DFT results

| Compound | Case | Method | Remark | Result |
|---|---|---|---|---|
| clean c-TaN(100) with a distorted structure | surface Ta atom (bonded to 5 N, and to Cl of the adsorbate; 0.5 Å below the adsorbate-free surface's top heavy atom; one of 3 alike) beside reacted GaCl3 (split into Cl2Ga (on Ta) and Cl (on Ta)), coverage 0.65 per nm² | PBEsol ΔSCF on r2SCAN+rVV10 geometries | its lab check passed, but had no case like this; the thin slab distorts; the surface is metastable, as it has a lower form; the slab is probably too thin, so it may be 0.4 eV off; its calibration, in a metal, may not carry over; other products may be lower | Ta 4f7/2 core-level binding energy (CLBE, Fermi-level reference, aligned to one measured peak) 23.85 eV |
| clean Ta(110) | surface Ta atom (bonded to 10 Ta, and to N of the adsorbate; 0.2 Å above the adsorbate-free surface's top heavy atom; one of 2 alike) beside intact adsorbed HfCp(NMe2)3, coverage 0.81 per nm² | RPBE ΔSCF on r2SCAN+rVV10 geometries | its lab check passed, but had no case like this; partly dissociated, with a bond stretched by over 18% | Ta 4f7/2 core-level binding energy (CLBE, Fermi-level reference, aligned to one measured peak) 21.96 eV; Ta 4f7/2 CLS relative to the substrate component 0.40 eV |
| amorphous Ta2O5 with a surface OH density of 4.7 nm⁻² | Ta atom (in C12H29N3Ta; bonded to 3 N, and to 2 O of the surface) of the adsorbed product of the step O-H* + Ta(NtBu)(NEt2)3 → O-Ta(NtBu)(NEt2)2* + HNEt2, coverage 0.79 per nm² | r2SCAN ΔSCF on r2SCAN+rVV10 geometries | its lab check passed, but had no case like this; one small patch, and a learned potential made the glass; the surface is metastable, as it has a lower form; its calibration, in a metal, may not carry over; the product may have lower forms; less sure for a transition metal in a compound | binding energy Eb of the tantalum 4f7/2 level with respect to the vacuum level of the surface without adsorbates (calibrated to one measured line) 28.35 eV |
| hydroxylated monoclinic HfO2(-111), with 2.3 terminal OH, 2.3 bridging OH and 2.3 H2O per nm² | Ta atom (in C8H24N4Ta; bonded to 4 N, and to 2 O of the surface) of the adsorbed product of the step O-H* + Ta(NMe2)5 → O-Ta(NMe2)4* + HNMe2, coverage 0.76 per nm² | HSE06 ΔSCF on r2SCAN+rVV10 geometries | its lab check passed, but had no case like this; its calibration, in a metal, may not carry over; the product may have lower forms; less sure for a transition metal in a compound | binding energy Eb of the tantalum 4f7/2 level with respect to the vacuum level of the surface without adsorbates (calibrated to one measured line) 30.24 eV |